Simulation summary

With PET-MAD-S 1.6 (machine-learned potential), we obtain for aluminum silicide (Al$_{6}$Si$_{5}$) (space group R$\bar{3}$c) an enthalpy of formation of 0.15 eV atom⁻¹.
Calculations on BeHg2Te3 (space group Cmc21) with PBEsol yield an enthalpy of formation of -0.20 eV atom⁻¹.
Calculations on Zr4CN (space group Cmmm) with HSE06 yield an enthalpy of formation of -1.03 eV atom⁻¹.
Calculations on BeS$_{2}$SeZn$_{2}$ (space group I$\bar{4}$m2) with PET-OMAD-S+D3(BJ) (machine-learned potential) yield an enthalpy of formation of -0.84 eV atom⁻¹.
Calculations on barium calcium telluride (BaCaTe$_{2}$) (space group P4/mmm) with LDA yield an enthalpy of formation of -1.76 eV atom⁻¹.
With SCAN+rVV10, we obtain for Li2InGaSe4 (space group I-4) an enthalpy of formation of -1.00 eV atom⁻¹.
Calculations on KLaO$_{6}$Si$_{2}$ (space group Fm$\bar{3}$m) with MACE-MPA-0 (machine-learned potential) yield an enthalpy of formation of -2.73 eV atom⁻¹.
With rVV10, we obtain for LaN$_{6}$Te$_{2}$Y (space group Amm2) (remark: doubtful: it includes the strain energy of another functional's geometry) an enthalpy of formation of -0.02 eV atom⁻¹.
Calculations on magnesium cadmium oxide (Mg$_{3}$CdO$_{4}$) (space group P$\bar{6}$m2) with revTPSS yield an enthalpy of formation of -2.19 eV atom⁻¹.
With LDA, we obtain for titanium molybdenum nitride (Ti$_{5}$MoN$_{6}$) (space group P$\bar{3}$m1) (remark: doubtful: it includes the strain energy of another functional's geometry) an enthalpy of formation of -1.91 eV atom⁻¹.
Calculations on Hf2NSe (space group R3m) with HSE06 yield an enthalpy of formation of -1.37 eV atom⁻¹.
Calculations on Na$_{2}$O$_{6}$TeTi (space group R$\bar{3}$) with TPSS (remark: doubtful: it includes the strain energy of another functional's geometry) yield an enthalpy of formation of -1.93 eV atom⁻¹.
With PET-OMat-S (machine-learned potential), we obtain for Sr2AuAl (space group R3m) an enthalpy of formation of -0.48 eV atom⁻¹.
Calculations on cadmium zinc tungsten oxide (CdZn$_{3}$W$_{4}$O$_{16}$) (space group P2) with r2SCAN+D3(BJ)-ATM (remark: doubtful: it includes the strain energy of another functional's geometry) yield an enthalpy of formation of -2.13 eV atom⁻¹.
With MS0, we obtain for OsIr$_{7}$ intermetallic (space group Fm$\bar{3}$m) an enthalpy of formation of 0.01 eV atom⁻¹.
With WC, we obtain for calcium mercury bromide (CaHgBr$_{2}$) (space group R$\bar{3}$m) an enthalpy of formation of -1.49 eV atom⁻¹.